First-principles data

uncovered (110) face of molybdenum, surface Mo atom (bonded to H and 10 Mo, and to C of the adsorbate; level with the adsorbate-free surface's top heavy atom) beside reacted SiMe3(NMe2) (split into C4H12NSi (on Mo) and CH3 (on Mo)), coverage 0.89 per nm² by RPBE ΔSCF on r2SCAN+rVV10 geometries (remark: its lab check passed, but had no case like this; other products may be lower) -> core-level Mo 3d5/2 binding energy (from the Fermi level, calibrated to one measured line) 227.75 eV, core-level Mo 3d5/2 binding-energy shift (relative to the substrate's own line) -0.14 eV